Computed values

HISS predicts that the H-decorated V_O near the interface between the (001) face of monoclinic HfO2 and amorphous SiO2 (2.0 angstroms inside the SiO2 (amorphous) from interface 1) (remark: one site in one model; one charge is only metastable; includes a wider rearrangement of the stack; the same calculation in HSE06 missed its lab check) has an E(+1/0) − E_v, m-HfO2 of 7.24 eV.